{"compound": "D022 VNi3", "space_group": "I4/mmm", "system": "+1.12% shear strain between [100] and [001]", "method": "DFT-PBEsol", "computed band gap [eV]": 0.00}
{"compound": "SrPtMg2Si", "space_group": "I4mm", "method": "DFT-PBEsol", "bulk elastic modulus [GPa]": 64}
{"compound": "Hf2ZrTa3Mn6", "space_group": "Cmmm", "method": "optB86b-vdW", "remark": "doubtful: it includes the strain energy of another functional's geometry", "excess enthalpy over a mechanical mixture of P4/mmm HfTaMn2 and P4/mmm ZrTaMn2 [meV/atom]": 0.399}
{"compound": "AlPS2Te2", "space_group": "P1", "method": "PET-OMAD-S (machine-learned potential)", "average volume per atom [A^3/atom]": 27.4}
{"compound": "SiTe2", "space_group": "I-42d", "system": "-1.6% uniaxial strain along [001]", "method": "DFT (LDA)", "remark": "doubtful: it relaxed to a cell whose proportions differ from the given one's by over 8%", "energy relative to the unstrained structure [meV/atom]": -0.051, "σ (uniaxial, tension positive) [GPa]": -0.028}
{"compound": "RhCu4Al5", "space_group": "P4/m", "method": "DFT (LDA)", "average volume per atom [A^3/atom]": 12.6}
{"compound": "Ba2In6BiSb", "space_group": "Amm2", "method": "DFT-PBEsol", "E_form [eV per atom]": -0.36}
{"compound": "HfNiCuIn", "space_group": "F-43m", "method": "PET-OMat-S (machine-learned potential)", "lowest zone-center optical phonon frequency (negative if imaginary) [cm⁻¹]": 125.5}
{"compound": "InAl2GaAsBi3", "space_group": "Pm", "system": "under 2 GPa", "method": "DFT-r2SCAN", "length of lattice vector a [angstrom]": 7.602, "lattice parameter b [angstrom]": 4.370, "cell length c [angstrom]": 7.630, "density [g/cm3]": 6.530, "average nearest-neighbor distance [angstrom]": 2.607, "d_min(As–first shell) [angstrom]": 2.498}
{"compound": "Ba2La2O5", "space_group": "C2/m", "system": "with the lattice vectors of Ba2Y2O5", "method": "DD-r2SCANH", "computed band gap [eV]": 4.72}
{"compound": "Ta6Nb", "space_group": "R-3", "method": "DFT-r2SCAN", "remark": "without LO-TO splitting", "ω_max(Γ) [cm⁻¹]": 166}
{"compound": "Ir2CuAl4", "space_group": "R-3m", "method": "DFT-PBEsol", "lowest zone-center optical phonon frequency (negative if imaginary) [cm⁻¹]": 70.82}
{"compound": "YGaCO", "space_group": "R-3m", "system": "on the lattice of ScGaCO", "method": "DFT-HSE06", "lowest zone-center optical phonon frequency (negative if imaginary) [cm⁻¹]": 86.25}
{"compound": "V6N2O", "space_group": "P-31m", "method": "BLYP", "computed band gap [eV]": 0.00}
{"compound": "ordered Mg0.5Cd0.5Se", "space_group": "P1", "method": "DFT-r2SCAN", "εs": 9.4}
{"compound": "Ti3MnFe2", "space_group": "P4/mmm", "system": "at 2 GPa", "method": "DFT-PBEsol", "total magnetic moment per atom [μ_B/atom]": 0.06}
{"compound": "CaMgVI6", "space_group": "P312", "method": "rev-vdW-DF2", "total magnetic moment per atom [μ_B/atom]": 0.33}
{"compound": "Fe2B", "space_group": "C2/m", "lab value": "Fe2B (CuAl2 type, I4/mcm): saturation moment per atom = 1.27 μB", "method": "DFT-r2SCAN", "total magnetic moment per atom [μ_B/atom]": 1.54}
{"compound": "ordered HgSe0.8Te0.2", "space_group": "R3m", "system": "+1.2% uniaxial deformation along [0001]", "method": "DFT-PBEsol", "energy relative to the unstrained structure [meV/atom]": 0.758, "σ (uniaxial, tension positive) [GPa]": 0.680}
{"compound": "YAgSe2", "space_group": "C2/m", "system": "+1% biaxial strain in the (010) plane, other dimensions held", "method": "DFT-PBEsol", "energy relative to the unstrained structure [meV/atom]": 1.562, "average in-plane stress (tensile positive) [GPa]": 0.986}
{"compound": "AuIn2SbTe2", "space_group": "I-4m2", "method": "DFT-PBEsol", "G_VRH [GPa]": 16.28, "VRH Young's modulus [GPa]": 43.80, "second-order elastic constant C11 [GPa]": 72.46, "second-order elastic constant C12 [GPa]": 29.11, "second-order elastic constant C13 [GPa]": 40.54, "second-order elastic constant C33 [GPa]": 59.84}
{"compound": "PbSnSTe", "space_group": "P2_1/m", "method": "r2SCAN+rVV10+SOC", "average volume per atom [A^3/atom]": 28.9}
{"compound": "Nb4AuAlC2", "space_group": "P-6m2", "method": "vdW-DF3-opt2", "density of states within about 0.2 eV of the Fermi energy [states/eV per atom]": 0.381}
{"compound": "TiWInC", "space_group": "P6_3mc", "method": "DFT-PBEsol", "density of states within about 0.2 eV of the Fermi energy [states/eV per atom]": 0.400, "G_VRH [GPa]": 112.9, "VRH Young's modulus [GPa]": 279.1, "second-order elastic constant C11 [GPa]": 330.9, "second-order elastic constant C12 [GPa]": 89.43, "second-order elastic constant C13 [GPa]": 112.0}